First-principles data

| Compound | System | Functional | Result |
|---|---|---|---|
| clean Si(001)-(2×1) apart from the reaction site | reaction SiH3* → SiH2* + H* (decomposition of an adsorbed fragment; the group's H moves to a surface Si atom that is bonded to its site, and its Si atom bonds to a surface Si atom that is bonded to its site) at neighbouring atoms of two dimers in one row (Si-SiH3 and Si-H), 2.36 nm² cell | r2SCAN+rVV10 | ΔZPE‡ -0.04 eV |
| hydroxylated α-cristobalite SiO2(101) (4.9 OH/nm², single silanols) | etch step (*O)2SiF2 + CHF3(g) → (*O)SiF3 + *OCHF2 (CHF3 breaking the Si-O back bond; once the site has reacted with 1 HF), 1.63 nm² cell | r2SCAN+rVV10 | ΔZPE‡ (relative to the adsorbed state) -0.05 eV; change in zero-point energy from the separated reactants to the transition state -0.03 eV; zero-point vibrational energy (ZPVE) correction to the pre-reaction adsorption energy 0.02 eV; ZPE correction to ΔE_rxn (product relative to separated reactants) 0.05 eV |
| otherwise H-covered Si(001)-2×1 | reaction SiHCl3(g) → SiCl3* + H* (dissociative adsorption) at the two atoms of one dimer (bare Ge and bare Ge), 2.36 nm² cell | r2SCAN+rVV10 | ΔZPE‡ (transition state minus adsorbed state) -0.03 eV; ZPE correction to the apparent activation barrier, measured from the separated reactants -0.03 eV; zero-point vibrational energy (ZPVE) correction to the adsorption energy of the reactant before it reacts 0.00 eV; ZPE(product) − ZPE(separated reactants) 0.00 eV |